* ZnCdSn2O6 (R3): SevenNet-0 (machine-learned potential) formation energy -1.50 eV/atom
* rhombohedral GeSi₃ (R3m), gallium incorporated on the silicon sublattice (next to 4 Si), biaxially strained by +1% in the (0001) plane ({111} in cubic notation), 2.08% replaced by gallium: GFN1-xTB (tight binding) calculated gap between filled and empty levels 0.000 eV
* L10 AgAu (P4/mmm), (101) facet, 12.0 Å slab: PW91 (remark: doubtful: it includes the strain energy of another functional's geometry) surface energy 0.72 J/m2
* stishovite (silica), (100) facet, 6.4 Å slab: r2SCAN electron affinity 3.55 eV [lab value: SiO2 (amorphous): electron affinity 0.9 eV (300 K, approximate)]
* IrNiGaBi (Pmn21): r2SCAN+rVV10 density of states within about 0.2 eV of the Fermi level 0.486 states/eV per atom
* triclinic SnMg₄GeSi₂N₈ (P1): PBEsol mean electronic relative permittivity 4.966, long-wavelength refractive index (mean over directions) 2.228
* rhombohedral CSi₃ (R3m), antimony incorporated on the carbon sublattice, 1 out of 7: PBEsol density of states within about 0.4 eV of the Fermi level 0.200 states/eV per atom
* monoclinic scandium indium aluminum nitride (Sc₂InAlN₄) (Cm), neutral antisite scandium on the aluminum sublattice, 32-atom supercell, referenced to the pure elements: SevenNet-l3i5 (machine-learned potential) formation energy -1.87 eV